Simulation summary

| compound | space group | system | method | remark | result | expt. |
|---|---|---|---|---|---|---|
| orthorhombic Cu2GeS3 | Imm2, #44 | Pb_{Cu} defect, 1 in 10 | r2SCAN | - | lattice constant a 3.923 Å; lattice constant b 11.21 Å; lattice constant c 5.247 Å; mean distance from the doped site to its 4 nearest neighbours 2.802 Å; change in volume per atom 5.054 % | - |
| Pd7ZnAs2Te2 | I4/mmm | neutral Pd vacancy (10-fold site), 24-atom cell, from the pure elements | PET-OMat-S (machine-learned potential) | - | formation energy 1.5 eV | - |
| hexagonal Sc3NiAl3Si2 (10-10) surface | P-62m, #189 | 11.3 Å film | vdW-DF2 | doubtful: it includes the strain energy of another functional's geometry | surface energy 1.0 J/m2 | - |
| trigonal CdZn5S4Te2 | P3m1, #156 | As_{S} defect (site 4 of 4), 1 in 16 | r2SCAN+SOC | doubtful: it includes the strain energy of another functional's geometry | substitution energy 2.3 eV | - |
| MgCoAs | Pnma | - | PBEsol | - | density of states within about 0.4 eV of the Fermi level 0.601 states/eV per atom | - |
| tetragonal CaB2H8 | P4_2/m, #84 | Y_{Ca} defect, 1 in 4 | LDA | - | theoretical widest gap near the Fermi level 4.219 eV; theoretical gap between filled and empty levels 0.000 eV | - |
| monoclinic Ca3V2O8 | C2/m, #12 | - | PBEsol | - | formation energy -2.9 eV/atom | Ca3V2O8 (R3c): formation enthalpy -3782.5 kJ/mol (298 K) |
| monoclinic Ti4TaNb3C8 | C2/m, #12 | - | HSE12s | - | density of states within about 0.4 eV of the Fermi level 0.254 states/eV per atom | - |
| orthorhombic Y3AsS2 (100) surface | Immm, #71 | 5.9 Å film | PBEsol | - | surface energy 1.3 J/m2 | - |
| Bi2AsTe | R-3m | (10-10) surface, 3.9 Å film | r2SCAN | - | mean distance to the nearest neighbour 2.803 Å; distance between the film's outermost nuclei 3.425 Å; shortest distance between two atoms 2.634 Å | - |
| VMoGe4 | Cmmm | - | mBEEF | - | density of states within about 0.4 eV of the Fermi level 0.385 states/eV per atom | - |
| hexagonal Nb2MoVS8 | P-6m2, #187 | - | r2SCAN+D3(BJ) | - | formation energy -1.2 eV/atom | - |
| hexagonal Mn3Fe2Si3 | P6_3/mcm, #193 | Bi_{Si} defect, 16.7% Bi | r2SCAN | - | density of states within about 0.4 eV of the Fermi level 0.476 states/eV per atom; spin polarisation near the Fermi level -33.67 %; net spin moment of the cell 27.88 μB; largest spin moment on one atom 3.717 μB | - |
| rhombohedral AuCoO2 (11-20) surface | R-3m, #166 | 7.2 Å film | PBEsol | doubtful | work function 4.8 eV | - |
| trigonal Mn2GeI6 | P-31m, #162 | - | r2SCAN | not the ground state | magnetic moment 1.1 μB/atom | - |
| tetragonal In4Sb3Se | I-42m, #121 | neutral V_{Se} defect, 32-atom cell, from the pure elements | LDA | doubtful: it includes the strain energy of another functional's geometry | formation energy 1.6 eV | - |
| monoclinic La2Se3 | P2_1/m, #11 | As_{Se} defect (4-fold site), 1 in 24 | r2SCAN+rVV10 | - | substitution energy 2.5 eV | - |
| orthorhombic ZrPdIn2 (001) surface | Cmcm, #63 | 13.9 Å film | optB88-vdW | - | work function 4.3 eV | - |
| GdNiSb | F-43m | - | PBEsol | - | theoretical widest gap near the Fermi level 0.260 eV; theoretical gap between filled and empty levels 0.260 eV | - |
| BaPtAuBi2 | P21/m | - | PET-OMAD-S (machine-learned potential) | without LO-TO splitting | highest zone-center phonon 135 cm-1 | - |
| Ta5Si3 | Fmmm | Pd substituting for Si (9-fold site), 1 in 12 | r2SCAN | - | density of states within about 0.4 eV of the Fermi level 0.300 states/eV per atom | - |
| tetragonal HfTiCu (110) surface | P4/nmm, #129 | 10.8 Å film | LDA | - | density of states within about 0.2 eV of the Fermi level 1.130 states/eV per atom | - |
| trigonal KLiPdCl6 (11-20) surface | P312, #149 | 6.3 Å film | rSCAN | - | electron affinity 5.4 eV | - |
| tetragonal Sn2TiO4 | P4_2/mbc, #135 | Hf_{Sn} defect, 1 in 8 | r2SCAN | - | lattice constant c 5.948 Å; mean distance from the doped site to its 3 nearest neighbours 1.955 Å; change in volume per atom -1.615 % | - |